compound, theory, interface energy E_int [J/m^2]
Sc5Si3 on Si(111), DFT (r2SCAN), 0.643